SrCuGaSi2 (I-4m2) by r2SCAN → mean interband ε2 from 800 to 2500 nm 19
ScRu₃Ga₄ (Pmma, no. 51) by r2SCAN → mean interband ε2 from 800 to 2500 nm 25
TiRh₄ (I4/m, no. 87) by r2SCAN → mean interband ε2 from 800 to 2500 nm 94
Y₂Ir₂Ge (C2/c, no. 15) by r2SCAN → mean interband ε2 from 800 to 2500 nm 34